Computed values

PET-MAD-S 1.6 (machine-learned potential) run on In6PAs2Sb3 in P1 finished: E_f = -0.28 eV/atom
rVV10 run on WNb2S2Se2Te2 in P3m1 finished: E_f = -0.59 eV/atom
DFT (PBEsol) run on Sr3CaS4 in P4/mmm finished: E_f = -2.19 eV/atom
r2SCAN meta-GGA run on Ge4RuP4 in P1, -2.25% [100] uniaxial strain finished: direction-averaged hole mass m_h (harmonic mean) = 1.083 m₀, strain-induced change in total energy = 4.615 meV per atom, tension-positive uniaxial stress = -3.475 GPa
DFT (PBEsol) run on orthorhombic cesium lead bromide in Pnma finished: strong optical absorption onset E_onset at 10 μm⁻¹ = 3.658 eV, optical reflectivity at a wavelength of 589 nm = 15.66 %, index of refraction at 589 nm = 2.310, k at 589 nm = 0.000, index of refraction at 193 nm = 1.150, k at 193 nm = 0.760
HSE06 hybrid DFT run on Al2TeSe2 in P1, on the lattice of Ga2TeSe2 finished: calculated minimum direct energy gap = 3.012 eV
TPSS run on Ge2H6O2S in Cmcm, -2.25% [010] uniaxial strain finished: calculated minimum direct energy gap = 3.366 eV
MACE-MPA-0+D3(BJ) (machine-learned potential) run on AgSbS2 (silver antimony sulfide) in Pma2 finished: maximum zone-centre phonon frequency ω_max of the modelled cell = 299.0 cm^-1
DFT (PBEsol) run on PdAu in R-3m finished: cell volume per atom = 15.7 Å3/atom
r2SCAN meta-GGA run on MgY2Se4 in Ama2 finished: calculated band gap E_g = 2.56 eV
DFT (PBEsol) run on Pb3CdSe2Te2 in R-3m, biaxial ε_∥ = +1.5%, (11-20) plane finished: calculated band gap E_g = 0.46 eV
HSE06 hybrid DFT run on ScPb2TaO6 in I4/m finished: calculated band gap E_g = 3.40 eV